Computed values

r²SCAN run on Mn2Cu4InSn [No. 166] finished: lightness (L*) = 75, a* coordinate in CIELAB color space = 2, yellowness (b*) = 1, colour coordinate C* (CIELAB) = 2